Simulation summary

HSEsol+SOC run on Lu2InSn3O6 [No. 12] finished: density of states within about 0.4 eV of the Fermi level = 0.111 states/eV per atom